First-principles data

| compound | case | functional | length of the new Si-C bond in the product [Å] |
|---|---|---|---|
| otherwise H-terminated 4H-SiC(000-1) with bilayer steps | reaction SiH2Cl* + H* → SiH2* + HCl(g) (elimination from an adsorbed fragment; the group's Cl leaves with the other site's H, and its Si atom bonds to that site) at an atom of a step's edge and the lower terrace's nearest (Si-SiH2Cl and C-H), lateral cell area of 2.62 nm² | r²SCAN+rVV10 | 1.93 |